DFT-PBEsol run on c-BAs, W in an interstitial position, charge-neutral (remark: from a small supercell, whose images affect the defect strongly) finished: W-B bond length (4 nearest B atoms) = 2.15 Å, W-As bond length (6 nearest As atoms) = 2.56 Å
r2SCAN+rVV10 run on HfO2 with the monoclinic P21/c structure and dual cation substitution by La (3.12%) and P (3.12%), no applied stress, one SQS realization with cell contents Hf30LaPO64 finished: mean Born dynamical charge of La = 4.25 e, mean Born dynamical charge of Hf = 5.11 e, mean Born dynamical charge of P = 3.91 e, mean Born dynamical charge of O = -2.52 e
PBEsol on HSE06 geometries run on HfO2 (Pca21), defect pair of Zr incorporated on the Hf sublattice and Ti incorporated on the Hf sublattice, charge -2, spin 1, about C1 symmetry, nucleus: Ti with 7 O at 2.15 to 2.40 Å, part of the defect and with the most spin (remark: not checked against measurements; the electron may be partly the host's own) finished: ⁴⁷Ti quadrupolar coupling constant = -24.9 MHz
LDA + Kubo-Greenwood on PBEsol geometries run on Ta (Im-3m), copper atoms randomly occupying tantalum lattice sites, c = 6.0/100 per lattice site, no phonons, direction-averaged finished: residual electrical resistivity = 26.7 uOhm cm, residual resistivity per unit defect concentration = 4.5 μΩ cm per % of sites
DD-r2SCAN run on α-quartz SiO2 (P3221), C on O's site next to Sn on Si's site, in its lowest form at each charge (remark: the spin is unsure; not checked against measurements) finished: relaxation volume ΔV_rel of the 0 charge state = 23.3 Å3, rate of change of formation energy with (001) in-plane biaxial tensile strain at charge 0 = -88 meV/%, strain derivative of the defect formation energy for uniaxial stress along [100] (tensile strain positive), charge state 0, minimum over defect orientations = -85 meV/%, strain derivative of the defect formation energy for uniaxial stress along [100] (tensile strain positive), charge state 0, maximum over defect orientations = -1 meV/%
DFT-HSE06 run on α-quartz GeO2 (P3121), Al on Ge's site, charge 0, spin 1/2, about C1 symmetry, nucleus: Ge with 4 O at 1.72 to 1.75 Å, 3.97 Å from the atom with the most spin (remark: HSE06, which gave the structure, may spread the hole too far; the isotropic part lacks core polarization) finished: ⁷³Ge Fermi contact hyperfine interaction = 3.85 MHz, ⁷³Ge dipolar hyperfine constant T (A∥ = a_iso + 2T) = -0.11 MHz
HSE06 ΔSCF run on amorphous SiO2 on amorphous InGaZnO4, Ga atom (bonded to 5 O at 1.80 to 2.19 Å; 4.1 Å from the defect's centre; 0.9 Å into the amorphous InGaZnO4 from the interface) at C on O's site with added H (charge +7; 4.5 Å into the amorphous InGaZnO4 from the interface) in a stack (remark: atoms' shifts narrowly missed their lab check; one small model of the interface; includes a wider rearrangement of the stack; an unsure alignment; atoms move off their sites) finished: Ga 2p core-level shift with respect to the mean binding energy in the interior of a-InGaZnO4 without the defect = 1.72 eV
DFT-r2SCAN run on N DB (two Si backbonds) + H near the Si3N4/Si(001) interface, within non-crystalline Si3N4, 3.1 Å from interface no. 1 (remark: one site in one model; a lower structure may be missing; not checked against measurements) finished: binding energy of H referenced to interstitial H (4.3 Å into the amorphous Si3N4), Fermi energy at the VBM of Si, positive = bound = 1.48 eV, H binding energy (positive if bound) relative to interstitial H 4.3 Å into amorphous Si3N4, Fermi level at mid-gap of Si = 1.48 eV, Eb (>0 bound) vs. interstitial H at 4.3 Å in a-Si3N4, EF = E_CBM(Si) = 1.48 eV
rev-vdW-DF2 run on 5-atom nickel cluster supported on the bare (10-10) surface of wurtzite ZnO, no chemical reaction with the support (remark: the same calculation in r2SCAN+rVV10 missed its lab check) finished: energy difference between heaped or upright and flat-lying structures (former minus latter) = -0.30 eV
PBEsol on rescaled r2SCAN geometries run on Ta2N (P-31m), Br in an interstitial position, P_HBr = P_H2 = 1 bar, solid solution only, compounds not considered (remark: not checked against measurements; the lowest interstitial has a host atom off its site, which may take a high barrier to reach; in the undisturbed crystal it would dissolve less, bind to vacancies more strongly and perhaps move faster; the small cell strains the interstitial, raising its energy) finished: log₁₀ ceq (dissolved Br atoms per host atom, T = 100 °C) = -111.6, log₁₀ ceq (dissolved Br atoms per host atom, T = 400 °C) = -64.2, log₁₀ ceq (dissolved Br atoms per host atom, T = 800 °C) = -42.2
ωB97M-V//r2SCAN+rVV10 run on otherwise uncovered (110) surface of InAs, reaction PH3(g) + CH3* → PH2* + CH4(g) (exchange with a surface group; the molecule's H atom bonds to the surface group's C atom, and the rest of the molecule stays on the surface) at a surface In atom, H on an adjacent As, 1.57 nm² surface cell (remark: not checked against measurements) finished: reactant adsorption energy (negative if bound) = -0.77 eV, energy of the separated products relative to the separated reactants = -0.85 eV, product-complex energy relative to the separated reactants (products adsorbed, not yet desorbed) = -1.13 eV, desorption energy of the gaseous product = 0.28 eV
r2SCAN on r2SCAN+rVV10 geometries run on hydroxylated hexagonal La2O3(0001), with 10.0 OH per nm², surface O atom (bonded to H and 2 La, and to Al of the adsorbate; donating an H bond to O; 0.2 Å above the adsorbate-free surface's top heavy atom) beside the adsorbed product of the step O-H* + AlEt3 → O-AlEt2* + C2H6, coverage 0.83 per nm² (remark: one of several forms of this termination; the surface is metastable, as it has a lower form; the product may have lower forms; a little less sure, as it converged slowly) finished: Bader charge of O with the core hole (hole charge included) = -0.91 e
PBEsol ΔSCF on r2SCAN+rVV10 geometries run on β-Si3N4(0001) surface with 6.0 NH2 and 6.0 NH groups per nm², C atom (in C9H24HfN3; bonded to 3 H and N; C-N 1.46 Å; one of 2 alike) of the adsorbed product of the step N-H* + Hf(NEtMe)4 → N-Hf(NEtMe)3* + HNEtMe, θ = 0.67 nm⁻² (remark: not checked against measurements; the product may have lower forms) finished: C 1s CLS referenced to C bonded to 3 H and N in free Hf(NMeEt)4, average of 4 like atoms = -1.62 eV
G0W0@ωB97X-D3(BJ)//ωB97X-D3(BJ) run on gaseous WBr4, name: tungsten tetrabromide (remark: not checked against measurements) finished: ionization energy of occupied level 1, counted from the highest, degenerate levels grouped = 8.1 eV, ionization energy of occupied level 2, counted from the highest, degenerate levels grouped = 10.8 eV, ionization energy of occupied level 3, counted from the highest, degenerate levels grouped = 11.0 eV, ionization energy of occupied level 4, counted from the highest, degenerate levels grouped = 11.8 eV, ionization energy of occupied level 5, counted from the highest, degenerate levels grouped = 12.1 eV, ionization energy of occupied level 6, counted from the highest, degenerate levels grouped = 12.8 eV
ωB97X-D3(BJ) run on the gas-phase protolysis CrO2Cl2 + N2H4 → CrO2(NH2NH)Cl + HCl finished: reaction entropy change ΔS at 298 K and a pressure of 1 bar = -21.2 J/(mol K), ΔZPE of reaction = -9.1 kJ/mol
r2SCAN+rVV10 run on zinc-blende GaSb (F-43m), Ca incorporated on the Ga sublattice finished: shortest Ca–Sb bond length, q = -1 = 2.94 Å, Δr(Ca) from the lattice site, q = -1 = 2.26 Å